formula, case, theory, remark, "Ta 4f7/2 binding energy (referenced to the Fermi level, calibrated to one measured line) [eV]", tantalum 4f7/2 core-electron binding energy shift (ΔCEBE) from the same level in the substrate [eV]
uncovered (110) face of tantalum, "surface Ta atom (bonded to H and 10 Ta, and to B of the adsorbate; level with the adsorbate-free surface's top heavy atom; one of 2 alike) beside reacted B2H6 (split into 2 × BH2 (on Ta) and 2 × H (on Ta)), adsorbed at an areal density of 0.81/nm²", PBEsol ΔSCF on r²SCAN+rVV10 geometries, "its lab check passed, but had no case like this; other products may be lower", 21.87, 0.30